ordered Sc1.5Al0.5N(10-11) surface [P6_3/mmc, no. 194] by r2SCAN → surface energy 1.55 J/m²
CuHf2Si4(170) surface [Cmcm, no. 63] by r2SCAN → surface energy 1.75 J/m²
SnInCuS4(211) surface [Imma, no. 74] by r²SCAN+rVV10 → surface energy 0.66 J/m²
SnInLiO4(110) surface [Imma, no. 74] by r2SCAN → surface energy 1.02 J/m²
SnIn4Sb2Se(102) surface [I-42m, no. 121] by r²SCAN+rVV10 → surface energy 0.54 J/m²
Ni2SrSb2(001) surface [I4/mmm, no. 139], spin-paired calculation by r2SCAN → surface energy 0.72 J/m²
Mn5Si3-type Ti5Si3(11-22) surface by r2SCAN → surface energy 2.17 J/m²
AlB(0001) surface [R3m, no. 160] by r2SCAN → surface energy 0.77 J/m²
NiAs-type MnSb(10-11) surface [P6_3/mmc, no. 194] by r2SCAN → surface energy 0.79 J/m²
AgCd2AlTe4 [I-4], (102) surface by r²SCAN+rVV10 (remark: may be polar) → surface energy 0.50 J/m²
WCaSr2O6(001) surface [P2_1/c, no. 14] by r²SCAN+rVV10 → surface energy 1.29 J/m²
GaYO3(2-1-13) surface [R-3, no. 148] by r2SCAN → surface energy 0.84 J/m²
W3TiP4(10-10) surface [P-6m2, no. 187] by r2SCAN → surface energy 2.31 J/m²
RhNbSb(011) surface [Pnma, no. 62] by r2SCAN → surface energy 1.23 J/m²
SnZnLi2Te4(116) surface [I-42m, no. 121] by r2SCAN → surface energy 0.37 J/m²
ZnCd2Se3(101) surface [Cc, no. 9] by r²SCAN+rVV10 → surface energy 0.50 J/m²
PaCF(001) surface [C2/m, no. 12] by r²SCAN+rVV10 → surface energy 0.51 J/m²
PbGd(210) surface [P4/mmm, no. 123] by r2SCAN → surface energy 0.81 J/m²
AcSiSe3(10-1) surface [P2_1/c, no. 14] by r²SCAN+D4 → surface energy 0.62 J/m²
BaPdGa [P213], (110) surface by r2SCAN → surface energy 0.68 J/m²
Tl3CdSr4(114) surface [I4/mmm, no. 139] by r²SCAN+rVV10 → surface energy 0.67 J/m²
Ni2CoSc4(0001) surface [R-3m, no. 166] by r2SCAN → surface energy 0.96 J/m²
CaGa10O16 [R3m], (0001) surface by r2SCAN → surface energy 0.90 J/m²
Nb2LaKO7(001) surface [Amm2, no. 38] by r²SCAN+rVV10 → surface energy 0.37 J/m²
V3N2(10-1) surface [C2/m, no. 12] by r2SCAN → surface energy 1.68 J/m²
AuCu3-type In3Y(221) surface [Pm-3m, no. 221] by r2SCAN → surface energy 0.84 J/m²
La3MgO [Pm-3m], (211) surface by r²SCAN+rVV10 → surface energy 1.13 J/m²
ScTaN2 [P63/mmc], (0001) surface by r2SCAN → surface energy 3.19 J/m²
Zn2PtTi(331) surface [F-43m, no. 216] by r2SCAN → surface energy 1.71 J/m²
Sc5CO5(20-1) surface [C2/m, no. 12] by r2SCAN → surface energy 1.15 J/m²
IrBi6O12(11-20) surface [R-3, no. 148] by r2SCAN → surface energy 0.30 J/m²
ordered Mg0.8Hg0.2S(113) surface [C2/m, no. 12] by r²SCAN+rVV10 → surface energy 0.55 J/m²